DFT results

Q: What does HSE06 hybrid DFT give for SnSi3Se8 (C2)?
A: The formation energy is -0.5 eV/atom.

Task: estimate the SevenNet-0 (machine-learned potential) result for Co substituting for Cr in Sc2CrC2 (C2/m) (1 in 6).
Answer: ΔE_sub -0.1 eV

Q: What does r2SCAN meta-GGA give for S substituting for Se in a sheet of BiSeBr (1 in 12)?
A: The length of lattice vector a is 4.147 angstrom, the thickness excluding van der Waals radii is 3.478 angstrom, the mean dopant-site bond length (CN = 3) is 2.732 angstrom and the relative change in area per atom is -0.333 %.

Task: estimate the HSE06 hybrid DFT result for YMnAu4 (P4/mmm).
Answer: magnetization M 0.7 μ_B/atom

Q: What does r²SCAN+rVV10 give for a neutral In_i center in Co3In2O8 (No. 12) (26-atom cell, from the pure elements) (remark: doubtful: it includes the strain energy of another functional's geometry)?
A: The formation energy is 1.1 eV.

Task: estimate the DFT (PBEsol) result for a neutral Vac_C center (site 1 of 6) in Ta3NbV2C6 (No. 156) (48-atom cell, from the pure elements).
Answer: formation energy 0.4 eV

Q: What does DFT-LDA give for a neutral Ta_Na center in NaBi2TaO6 (No. 146) (40-atom cell) (remark: doubtful: the moment doesn't fit the electron count, so bands are partly filled on this k-mesh)?
A: The total spin magnetic moment of the cell is 1.886 μ_B and the largest atomic spin magnetic moment is 0.839 μ_B.

Task: estimate the SOGGA result for a Zr_Sc center in Sc3RhGa3Si2 (No. 157) (1 in 9) (remark: doubtful: it includes the strain energy of another functional's geometry).
Answer: ΔE_sub 0.2 eV

Q: What does HSE06 hybrid DFT give for a (100) film of CaMg2Cu4 (about 8 Å thick (on the ordered crystal's own axes)) (remark: doubtful)?
A: The electronic density of states near the Fermi level (within about 0.2 eV) is 0.265 states/eV per atom.

Task: estimate the DFT (PBEsol) result for a Pb_Ti center in TiAl2 (No. 12) (1 in 18) (remark: doubtful: it relaxed to a cell whose proportions differ from the given one's by over 8%).
Answer: electronic density of states near the Fermi level (within about 0.4 eV) 0.511 states/eV per atom

Task: estimate the DFT (PBEsol) result for Y4CuAg3Se8 (No. 156).
Answer: volume 24 Å^3/atom

Q: What does DFT (PBEsol) give for the (100) surface of La5NS4 (R-3m) (13.6 Å film)?
A: The computed Eg is 0.0 eV.

Q: What does PET-OMAD-S (machine-learned potential) give for MoW2Ge3Si3 (No. 38)?
A: The volume is 14 Å^3/atom.

Q: What does mBEEF give for a (110) slab of MgPtIn (No. 216) (11.1 Å film)?
A: The electronic density of states near the Fermi level (within about 0.2 eV) is 0.474 states/eV per atom.

Task: estimate the r2SCAN meta-GGA result for a Cl_S center (site 2 of 3) in Mg2Cd2S3Se (No. 156) (1 in 12).
Answer: ΔE_sub 1.4 eV

Q: What does DFT-LDA give for Ca3Mg2Al (No. 10)?
A: The electronic density of states near the Fermi level (within about 0.4 eV) is 0.723 states/eV per atom.

Q: What does r2SCAN meta-GGA give for a neutral V vacancy in V3Mo3Sn2 (R32) (32-atom cell)?
A: The electronic density of states near the Fermi level (within about 0.4 eV) is 0.659 states/eV per atom.

Q: What does r2SCAN meta-GGA give for a (11-20) slab of Co3PdNi (No. 160) (7.6 Å film)?
A: The electronic density of states near the Fermi level (within about 0.2 eV) is 0.810 states/eV per atom, the DOS spin polarization near EF is -61.29 % and the largest atomic spin magnetic moment is 2.083 μ_B.

Q: What does r2SCAN meta-GGA give for Sr2AuBi (No. 123)?
A: The electronic density of states near the Fermi level (within about 0.4 eV) is 0.292 states/eV per atom.

Q: What does DFT-LDA give for a Zr_Ta center (site 3 of 3) in ordered Ta0.75Nb0.25Mo (No. 123) (1 in 12) (remark: doubtful: it includes the strain energy of another functional's geometry)?
A: The ΔE_sub is 0.5 eV.

Q: What does r²SCAN+D3(BJ) give for a N_Se center (site 1 of 2) in niobium(IV) selenide (NbSe2) (No. 194) (3.12% N)?
A: The length of lattice vector a is 3.464 angstrom, the c is 25.00 angstrom, the mean dopant-site bond length (CN = 3) is 2.005 angstrom and the change in cell volume per atom is -0.478 %.

Q: What does r2SCAN meta-GGA give for a (110) slab of ordered CoGe0.2Si0.8 (No. 83) (13.6 Å film)?
A: The WF is 4.7 eV.

Q: What does DFT (PBEsol) give for a (110) slab of V5Cr4Zn (No. 123) (6.2 Å film)?
A: The surface energy γ is 3.0 J/m2.

Q: What does r2SCAN meta-GGA give for an As_Te center (site 1 of 3) in a sheet of ordered WSe0.5Te1.5 (1 in 18)?
A: The length of lattice vector a is 3.485 angstrom, the unit-cell edge length b is 6.039 angstrom, the thickness excluding van der Waals radii is 3.727 angstrom, the mean dopant-site bond length (CN = 3) is 2.563 angstrom and the relative change in area per atom is -0.548 %.